First-principles data

Si₃₂C₁₆O₄₈H₃₂ model of organosilicate glass (SiCOH) in which one bridge in four is CH₂, reaction Si-O + HF → Si-F + H-O of one molecule with one Si-O bond, avg. over 3 typical bond sites
functional: r2SCAN+rVV10
remark: this method missed its lab check on reaction energies; the glass is a bond-switching model
reaction energy (from the free gas and the empty glass, negative if favourable): 0.33 eV

Gd–Ti co-doped polar o-phase HfO₂ (Pca2_1) with Gd on 12.5% and Ti on 6.25% of cation sites, compensated by vacancies on 3.12% of O sites, zero stress, single Hf₂₆Gd₄Ti₂O₆₂ SQS, single domain, axis 1 ∥ long axis, axis 3 ∥ P (fluorite reference)
functional: r2SCAN
remark: not checked against measurements; the polar phase is strongly distorted
elastic constant C11: 354 GPa
elastic constant C22: 389 GPa
elastic constant C33: 392 GPa
elastic constant C23: 129 GPa
elastic constant C13: 109 GPa
elastic constant C12: 141 GPa

antimony–thallium neutral-atom pair in isolation, lowest-lying state found, measured from the free-atom dissociation limit
functional: scalar-relativistic CCSD(T)
remark: not checked against measurements; lacks spin-orbit coupling, which matters here
interaction energy (1.2 Å apart): 146.5 eV
interaction energy (1.3 Å apart): 94.39 eV
interaction energy (1.4 Å apart): 61.16 eV
interaction energy (1.5 Å apart): 39.74 eV
interaction energy (1.6 Å apart): 25.77 eV
interaction energy (1.8 Å apart): 10.48 eV

non-crystalline Al₂O₃ layer over a non-crystalline SiO₂ underlayer, Si atom (bonded to 3 O at 1.61 to 1.72 Å; 1.4 Å from the defect's centre; 6.5 Å into the amorphous SiO2 from the interface) at an O vacancy (charge 0; 5.9 Å into the amorphous SiO2 from the interface) in a stack
functional: r2SCAN ΔSCF on HSE06 geometries
remark: atoms' shifts narrowly missed their lab check; one small model of the interface; the frozen core made Si's shifts 12% too large in test molecules
core-level Si 2p binding-energy shift (relative to the same atom without the defect): -0.97 eV

gaseous Mo(NtBu)2Cl, name: bis(tert-butylimido)chloromolybdenum
functional: r2SCAN-D4//ωB97X-D3(BJ)
remark: not checked against measurements
vertical ionization energy: 7.64 eV
adiabatic ionization energy: 7.16 eV
vertical electron affinity: 1.25 eV
adiabatic electron affinity: 1.44 eV
anion vertical detachment energy: 1.44 eV

isolated slab with 8 metal-atom layers built from bulk non-polar Pbcn ZrO₂ in the (011) orientation, top and bottom surfaces each with 3 H₂O added per 38 Å², Miller indices of the 5.0 × 5.6 × 5.2 Å cell
functional: PBEsol on r2SCAN+rVV10 geometries
remark: not checked against measurements; the Pbcn crystal isn't quite a minimum
energy relative to the bulk monoclinic (P21/c) phase and free H2O at 0 K: 98.1 meV per cation

the reaction HF* → F* + H* on Si-terminated NiSi2(111)
functional: optB88-vdW//rev-vdW-DF2
remark: the same calculation in rev-vdW-DF2 missed its lab check
activation barrier from the adsorbed reactant: 0.51 eV
energy of the transition state relative to the gas-phase reactant: 0.30 eV

rocksalt-structured GaN with substitutional Zr (12.5% of cation sites) and charge-compensating cation vacancies (4.17% of cation sites), fully relaxed Ga₄₀Zr₆N₄₈ supercell, one special quasi-random structure
functional: r2SCAN+rVV10
volume per cation site: 19.62 Å³

Si₀.₅Ge₀.₅(100)-(2×1) with the dangling bond of each dimer atom saturated by one Cl, reaction SiH3Me → SiH2Me* + H* (SiH3Me = methylsilane), 1.22 nm² surface unit cell, gas-phase pressure of 10 Pa
functional: transition-state theory on optB88-vdW//r2SCAN+rVV10
remark: r2SCAN+rVV10 missed its lab check on sticking probabilities; one random arrangement of the alloy; the product can fall back, so it assumes a further step that takes 1 s; with estimated vibrations
log10 of the net rate per site in s⁻¹, ignoring competing reactions (150 °C): -17.4
log10 of the net rate per site in s⁻¹, ignoring competing reactions (250 °C): -16.2
log10 of the net rate per site in s⁻¹, ignoring competing reactions (350 °C): -15.6
log10 of the net rate per site in s⁻¹, ignoring competing reactions (450 °C): -15.2

pristine (101) face of TiO₂ in the anatase structure, ordered monolayer of the phosphonic acid C11H25O3P (R-PO(OH)2 → RPO3H* + H*, R = undecyl, H* on a surface anion)
functional: rev-vdW-DF2
remark: not checked against measurements; a small difference, which magnifies errors
reaction energy per added molecule (on going from 2.58 to 3.45 per nm², negative if favourable): -2.8 eV

[NbO(C₆H₄O₂)(OH)₂(H₂O)]- (solvent: water), distorted octahedral, singlet, ligand bound by 2 phenolic O; ligand, in any protonation state: catecholate
functional: B3LYP-D4/C-PCM with no outer waters
O-H bond length of the most positive H: 0.970 Å
zero-point energy: 365.5 kJ/mol
coordination number of Nb: 6

O vacancy in amorphous Al₂O₃ stack with Ru(0001) electrodes, in a-Al₂O₃, 7.1 Å from the outermost atomic plane of the electrode at interface 1, coordinated by 3 Al, 10.5×10¹³ cm⁻²
functional: r2SCAN
remark: one site in one model; the charge is unsure
charge state at the electrode's Fermi level: 2 e

the reaction ScBr3* + Al* → ScBr2* + AlBr* on Al/Sc-terminated Al3Sc(111)
functional: r2SCAN+rVV10//rev-vdW-DF2
remark: this method puts whole depositions too far uphill
reaction energy (each species adsorbed separately): 0.77 eV

elementary step cyclo[CH(SiI₃)CHCHCHCH]* ⟶ cyclo[CH(SiI₂)CHCHCHCH]* + I* on the Si-terminated (111) facet of TiSi₂ in the C54 structure
functional: harmonic transition-state theory on RPBE//rev-vdW-DF2
remark: the barrier may be too low, as DFT didn't follow the whole path
log10 of the backward rate constant in s⁻¹ (300 °C, per site at unit coverages): 0.2
log10 of the reaction probability per collision from the gas (300 °C): -16.1

gaseous AlH2Et
functional: PBE0-D3(BJ)
dipole moment: 0.78 D
HOMO energy: -7.54 eV
calculated HOMO-LUMO gap: 6.20 eV
zero-point energy: 202.0 kJ/mol
standard entropy at 298 K: 305 J/(mol K)
harmonic wavenumber of the strongest infrared band: 1898 cm-1

interstitial C at the coincidence interface of B20 CoSi(001) with two sheets of graphene, 1 solute atom/0.77 nm², supercell matching 4:15 surface cells, rotation θ = 15°, ε(graphene) = 0.8%, -3%
functional: r2SCAN+rVV10
remark: not checked against measurements; an idealized interface, with no sites tried inside the graphene; may not be fully relaxed; the host has moments that may be an artifact; the interface was relaxed in a higher electronic state
free-surface segregation energy from an interstitial site in bulk CoSi (negative if bound) (solute on the CoSi fracture surface): -2.72 eV

Y-doped m-Hf₀.₂₅Zr₀.₇₅O₂ (P21/c), 12.5 cat% Y, with 3.12% compensating O vacancies, fully relaxed Zr₂₁Hf₇Y₄O₆₂ supercell, one special quasi-random structure
functional: r2SCAN+rVV10
mean static permittivity (at fixed strain): 18.7
lowest principal static permittivity (at fixed strain): 16.1
middle principal static permittivity (at fixed strain): 19.2
highest principal static permittivity (at fixed strain): 20.8

α-Al2O3 [R-3c], Si on Al's site next to interstitial O, in its lowest form at each charge
functional: DD-r2SCAN
remark: not checked against measurements
lowest principal value of the elastic dipole (positive if it expands the crystal) (charge +1, Fermi level at the valence band top): 4.2 eV
middle principal value of the elastic dipole (positive if it expands the crystal) (charge +1, Fermi level at the valence band top): 10.5 eV
highest principal value of the elastic dipole (positive if it expands the crystal) (charge +1, Fermi level at the valence band top): 23.2 eV

nickel–yttrium neutral-atom pair in isolation, best candidate found for the electronic ground state
functional: scalar-relativistic r2SCAN
highest occupied orbital energy (0.25 Å apart): -4.31 eV
highest occupied orbital energy (0.3 Å apart): -3.92 eV
highest occupied orbital energy (0.35 Å apart): -4.74 eV
highest occupied orbital energy (0.4 Å apart): -6.04 eV
highest occupied orbital energy (0.45 Å apart): -4.74 eV
highest occupied orbital energy (0.5 Å apart): -3.24 eV

ionizing collision of an electron with a free H₂Se molecule producing SeH + H⁺ + 2e
functional: CCSD(T)//ωB97X-D3(BJ)
remark: not checked against measurements
thermochemical threshold energy at 0 K: 16.90 eV

rock-salt ZrN [Fm-3m], r2SCAN structure
functional: HSE06
mean Fermi velocity: 12.2 ×10⁵ m/s

amorphous multicomponent oxide with In, Ga and Zn cations in a mole ratio of 2:1:2, O atom (bonded to 2 In, 1 Ga and 1 Zn; 3.77 Å from the defect) at interstitial H (charge +1; as a hydroxyl; nearest metals Ga at 2.3 Å, Ga at 2.3 Å, Zn at 2.7 Å, In at 2.8 Å and Zn at 3.0 Å)
functional: HSE06 on r2SCAN geometries
remark: such values missed their lab check; a learned potential made the glass; the sign means little, as η is near 1
quadrupole coupling C_Q of ¹⁷O: 2.35 MHz

oxygen-deficient antipolar Pbca ZrO₂ with cation fractions of 6.25% Al and 3.12% Ce compensated by vacancies at 1.56% of the oxygen positions, fully relaxed Zr₂₉Al₂CeO₆₃ supercell, one special quasi-random structure
functional: r2SCAN
remark: not checked against measurements
shortest edge of the pseudocubic cell: 5.052 Å
middle edge of the pseudocubic cell: 5.099 Å
longest edge of the pseudocubic cell: 5.243 Å

Ag [Fm3̄m], slip by 1/2[11̄0] on the (110) plane
functional: r2SCAN
remark: not checked against measurements
unstable stacking fault energy (relaxed only along the normal): 418 mJ/m²
fraction of the slip at the energy's maximum (relaxed only along the normal): 0.5
greatest restoring stress (relaxed only along the normal): 4.67 GPa